| Compound | System | Theory | Remark | Permeation energy barrier ΔE_perm (top of the easiest pathway through the glass, with the free gas as zero) [eV] | Diffusion energy barrier ΔE_diff (top of the easiest pathway through the glass, with the lowest-energy site as zero) [eV] |
|---|---|---|---|---|---|
| vitreous SiO2 | one H2O molecule, bottleneck geometry for a single cell: centre to nearest atom of the empty glass 1.96 Å, shortest guest–glass separation O···Si 2.01 Å | PBE0-D3(BJ) on r²SCAN+rVV10 geometries | the same calculation in r2SCAN+rVV10 missed its lab check on average over such films; a learned potential made the glass; what the saddle joins is unconfirmed; the barrier is only a lower bound for its path | 0.21 | 0.60 |